Relaxed structures from a DFT study of a Ge dangling bond (backed by two Ge and one O) near the interface of Al2O3 on Ge(001)

They can include metastable forms and reference structures, such as a clean host or a free molecule. Learned potentials proposed many of the starting structures, and made any amorphous part.

A reaction's end (Al52FGe96H4O90, net moment 1 μB), relaxed in HSE06:
243
Lattice="11.3521 0 0 0 11.3521 0 0.9681 0.4424 29.8057" pbc="T T T"
O 8.531 8.745 0.082
Ge 5.007 10.566 0.439
Ge 2.056 1.963 0.529
Ge 4.385 4.238 0.486
Ge 7.464 1.428 0.676
Ge 10.598 4.885 0.741
Ge 1.075 6.554 0.811
Ge 7.466 7.455 0.82
Ge 9.877 9.712 0.864
Ge 3.346 0.322 1.899
Ge 5.968 2.941 1.916
Ge 0.305 3.046 1.929
Ge 3.074 5.749 1.96
Ge 5.839 8.802 1.984
Ge 8.844 5.863 2.099
Ge 0.237 8.482 2.074
Ge 8.775 0.077 2.176
Ge 1.753 10.13 3.22
Ge 4.469 7.263 3.334
Ge 10.285 1.563 3.384
Ge 7.335 4.416 3.365
Ge 4.632 1.603 3.502
Ge 1.76 4.319 3.473
Ge 7.34 10.014 3.538
Ge 10.184 7.239 3.622
Ge 0.361 0.142 4.776
Ge 8.801 2.984 4.775
Ge 5.934 5.861 4.78
Ge 3.083 8.693 4.76
Ge 5.982 0.139 4.909
Ge 3.162 2.954 4.91
Ge 0.309 5.754 4.873
Ge 8.77 8.658 4.974
Ge 1.697 7.252 6.231
Ge 4.517 10.06 6.243
Ge 1.73 1.527 6.288
Ge 7.42 1.575 6.267
Ge 4.562 4.436 6.258
Ge 10.21 4.365 6.257
Ge 7.341 7.207 6.304
Ge 10.254 10.116 6.253
Ge 8.839 0.166 7.688
Ge 0.279 2.959 7.675
Ge 5.983 2.999 7.664
Ge 3.125 5.843 7.66
Ge 8.799 5.787 7.679
Ge 0.275 8.649 7.663
Ge 5.93 8.659 7.682
Ge 3.139 11.461 7.696
Ge 4.567 1.557 9.087
Ge 10.234 1.569 9.127
Ge 1.704 4.406 9.081
Ge 7.4 4.381 9.108
Ge 4.524 7.246 9.097
Ge 10.21 7.222 9.101
Ge 1.7 10.049 9.079
Ge 7.384 10.08 9.08
Ge 5.999 0.163 10.527
Ge 3.106 2.95 10.494
Ge 8.808 2.974 10.543
Ge 5.967 5.825 10.468
Ge 11.647 5.816 10.536
Ge 3.087 8.64 10.507
Ge 8.779 8.646 10.512
Ge 11.671 11.486 10.491
Ge 4.539 4.407 11.844
Ge 7.344 7.215 11.932
Ge 4.509 10.078 11.866
Ge 10.236 10.094 11.873
Ge 1.706 1.52 11.961
Ge 7.42 1.563 11.999
Ge 10.257 4.354 11.957
Ge 1.692 7.264 11.984
Ge 5.927 3.04 13.312
Ge 3.156 5.785 13.305
Ge 8.833 5.816 13.317
Ge 5.868 8.659 13.291
Ge 11.609 2.872 13.423
Ge 11.619 8.763 13.372
Ge 3.139 11.448 13.377
Ge 8.92 11.489 13.383
Ge 7.346 10.079 14.598
Ge 4.639 1.496 14.726
Ge 1.778 4.325 14.696
Ge 7.471 4.332 14.743
Ge 10.188 7.32 14.712
Ge 4.474 7.239 14.759
Ge 1.688 10.13 14.893
Ge 10.194 1.574 15.041
F 10.158 4.335 15.583
Ge 11.474 5.643 15.86
Ge 6.419 0.458 15.981
Ge 6.27 6.064 16.003
Ge 8.553 8.586 16.039
Ge 3.103 2.798 16.113
Ge 2.769 8.335 16.224
Ge 7.811 2.492 16.422
Ge 0.623 0.432 16.589
O 7.452 7.258 16.676
O 1.6 7.09 16.79
O 1.771 1.902 17.097
H 11.152 5.515 17.341
O 6.345 3.135 17.385
O 9.092 9.508 17.386
H 5.884 11.459 17.355
O 3.62 9.186 17.458
O 3.581 3.541 17.655
O 5.791 5.845 17.726
O 8.68 2.318 18.039
O 11.722 10.987 18.084
O 6.489 9.162 18.223
Al 5.229 4.234 18.414
Al 0.988 6.746 18.487
Al 1.841 3.162 18.588
Al 6.605 7.358 18.558
Al 4.792 9.187 18.697
O 1.687 5.079 18.822
Al 7.04 2.398 19.004
O 11.409 3.06 18.981
Al 8.358 9.367 18.999
O 5.795 1.243 19.213
O 1.244 8.297 19.17
O 10.757 6.208 19.355
O 8.147 7.573 19.395
Al 11.704 9.756 19.383
Al 9.867 2.231 19.537
O 5.059 7.68 19.573
O 6.58 3.938 19.727
O 4.356 4.784 19.841
O 10.065 9.164 19.839
O 4.465 10.39 19.945
Al 11.21 4.589 20.035
O 7.723 10.655 20.061
O 2.492 3.011 20.236
Al 6.037 11.274 20.23
O 8.119 1.894 20.349
Al 2.699 4.936 20.343
Al 9.801 7.433 20.334
O 10.272 0.705 20.555
O 9.773 3.739 20.679
O 1.364 10.684 20.695
Al 5.618 4.426 21.143
O 2.96 6.577 21.1
Al 3.102 10.472 21.097
O 1.062 4.967 21.294
Al 4.528 7.494 21.265
Al 8.563 11.663 21.353
Al 11.628 0.435 21.65
Al 8.421 3.12 21.615
O 5.661 6.126 21.695
O 11.166 7.388 21.729
O 8.779 6.977 21.823
Al 2.728 2.388 21.878
Al 1.392 6.62 21.922
O 3.452 0.649 22.02
O 3.518 8.988 22.012
O 6.264 11.512 22.002
O 4.572 3.294 22.068
O 6.247 8.508 22.116
O 0.976 1.885 22.328
O 7.266 4.212 22.331
Al 7.078 6.977 22.284
O 8.822 1.669 22.574
O 8.504 10.337 22.68
Al 4.906 0.591 23.067
Al 10.04 7.103 23.059
Al 6.763 9.866 23.111
O 11.279 10.884 23.155
O 2.582 3.241 23.503
O 1.701 6.706 23.587
Al 4.303 3.449 23.814
Al 3.858 9.059 23.767
O 5.114 10.37 23.874
Al 0.902 2.687 24.05
O 7.389 6.434 23.954
Al 9.765 10.245 23.967
Al 7.111 4.581 24.093
O 10.38 5.783 24.235
O 10.002 8.454 24.182
O 4.83 1.818 24.317
Al 8.871 1.83 24.288
O 10.3 2.89 24.423
O 4.431 7.59 24.398
O 5.305 4.764 24.527
O 7.375 2.756 24.553
O 2.592 10.016 24.643
Al 1.05 10.908 24.562
Al 12.124 5.922 24.724
O 7.135 9.11 24.837
O 9.034 11.559 24.988
O 1.318 1.229 25.055
O 0.872 4.236 25.18
Al 9.935 4.392 25.386
Al 4.899 6.331 25.442
Al 7.637 7.459 25.373
O 11.221 10.061 25.583
O 8.157 4.7 25.662
Al 10.715 8.251 25.937
Al 5.177 1.459 26.058
O 12.019 6.981 26.141
O 6.582 11.721 26.174
Al 7.308 3.224 26.307
Al 6.416 9.968 26.266
O 9.041 7.629 26.408
Al 3.244 10.146 26.366
O 3.718 0.581 26.468
O 6.337 6.875 26.474
O 2.754 3.096 26.678
O 3.764 5.873 26.725
Al 8.398 11.663 26.718
Al 2.116 1.438 26.757
O 5.675 2.959 26.817
O 8.523 2.133 26.879
Al 0.903 3.834 26.955
O 10.446 4.049 27.043
O 2.756 8.509 26.97
O 4.876 9.604 26.957
O 1.689 10.971 27.225
Al 2.14 6.838 27.269
O 7.911 9.955 27.319
Al 11.26 10.566 27.43
O 11.928 2.163 27.484
Al 3.436 4.357 27.627
O 10.7 8.903 27.649
O 9.978 11.734 27.577
Al 10.133 2.267 27.755
O 1.758 5.092 27.866
Al 8.973 8.659 27.933
Al 6.387 6.825 28.281
Al 3.878 8.617 28.433
O 6.234 5.199 28.896
O 7.995 7.464 28.903
H 5.539 10.512 28.893
O 2.584 1.36 29.013
O 2.545 7.323 28.975
Al 2.129 11.038 28.99
O 5.243 7.794 29.069
H 10.981 5.041 29.177
O 11.768 10.779 29.298
O 9.578 2.593 29.411
O 3.944 3.775 29.378
O 3.291 9.922 29.453
O 7.293 0.749 29.698
